First-principles data

## Ca2YZn9 (#166)
r2SCAN meta-GGA results
unscreened plasma energy of free electrons: 4.84 eV
least unscreened plasma energy over polarisations: 4.59 eV
lowest plasmon: 12.30 eV
plasmonic quality −ε1/ε2 at 633 nm: 1.0
sunlight absorbed by an opaque piece: 31 %
daylight through a 10 nm film: 32 %

## CaRh6Sb4 (#187)
r2SCAN meta-GGA results
field gradient Vzz (Ca): -0.92 ×10²¹ V/m²
field gradient's asymmetry (Ca): 0.00
quadrupole coupling size (Ca): 0.909 MHz
highest NQR line (Ca): 0.195 MHz

## Li2Pb3PaS6 (#12)
r2SCAN meta-GGA results
nearest neighbours (Li–S): 2.71 Å
nearest neighbours (Pa–S): 2.74 Å
nearest neighbours (Pb–S): 2.89 Å

## Mg2SnBr6 (#162)
r2SCAN+rVV10 results
mean Bader basin volume (Mg): 6.0 Å³
mean Bader basin volume (Sn): 22.9 Å³
mean Bader basin volume (Br): 37.8 Å³